First-principles data

| formula | space group | system | functional | remark | result |
|---|---|---|---|---|---|
| SnGeSSe3 | P3m1 | - | r2SCAN+D3(BJ)+SOC | - | calculated HOMO-LUMO energy gap ΔEHL 0.087 eV |
| Hg7ZnSe3Te5 | Cm | neutral Hg vacancy (site 4 of 7), 48-atom cell | r2SCAN | - | calculated HOMO-LUMO energy gap ΔEHL 0.000 eV |
| Sc3GaN4 | Pmmm | Zr substituting for Sc (site 3 of 4), 16.7% Zr | PBEsol | - | calculated HOMO-LUMO energy gap ΔEHL 0.000 eV |
| La2Si2O7 (lanthanum disilicate) | C2/m | nitrogen-for-oxygen substitution (NO) (site 1 of 3), on 1 of 21 sublattice sites | HSE06 | - | calculated HOMO-LUMO energy gap ΔEHL 2.851 eV; net spin magnetic moment per cell 1 Bohr magnetons; maximum local spin moment 0.604 Bohr magnetons |
| chalcopyrite cadmium tin arsenide | - | gallium-for-cadmium substitution (GaCd), on 1 of 8 sublattice sites | SG4 | - | calculated HOMO-LUMO energy gap ΔEHL 0.000 eV |
| Al7N2As5 | Cm | Cd substituting for Al (site 4 of 4), 1 in 14 | HSE06 | - | calculated HOMO-LUMO energy gap ΔEHL 0.000 eV |
| ZrTe3 | - | sheet | r2SCAN | - | calculated HOMO-LUMO energy gap ΔEHL 0.000 eV |
| RbLiCrO4 | P31c | fluorine-for-oxygen substitution (FO) (5-fold site), on 1 of 24 sublattice sites | HSE06 | doubtful: the cell's symmetry or starting geometry may have kept it from a lower structure | calculated HOMO-LUMO energy gap ΔEHL 2.564 eV |
| stannite-type Cu2CdGeTe4 | - | calcium-for-cadmium substitution (CaCd), on 1 of 4 sublattice sites | r2SCAN+rVV10 | - | calculated HOMO-LUMO energy gap ΔEHL 0.240 eV |
| chalcopyrite CuGaTe2 | I-42d | Pd substituting for Ga, 1 in 10 | PBEsol | - | calculated HOMO-LUMO energy gap ΔEHL 0.000 eV |
| IrSF | - | nickel-for-iridium substitution (NiIr) in a sheet, on 1 of 12 sublattice sites | HSE12s | doubtful: differences from other cells or methods may come from unequal k-meshes, smearings or other settings | calculated HOMO-LUMO energy gap ΔEHL 0.253 eV |
| Al6NAsSb4 | C2 | - | TM | - | calculated HOMO-LUMO energy gap ΔEHL 0.000 eV |
| SrCaZn2As3 | P-1 | neutral Zn-on-As antisite (7-fold site), 28-atom cell | HSE06 | - | calculated HOMO-LUMO energy gap ΔEHL 0.000 eV |
| Ga2Al2PAs3 | Cm | neutral vacancy on the arsenic sublattice (VAs) (site 4 of 4), 32 atoms/cell | HSE06 | - | calculated HOMO-LUMO energy gap ΔEHL 0.000 eV |
| 2H-tungsten telluride | - | selenium-for-tungsten substitution (SeW), 5.56% Se substitution | rVV10 | - | calculated HOMO-LUMO energy gap ΔEHL 0.000 eV |
| KNaCu2Te2 | P-3m1 | Bi substituting for Te, 1 in 8 | HSE06 | - | calculated HOMO-LUMO energy gap ΔEHL 0.000 eV |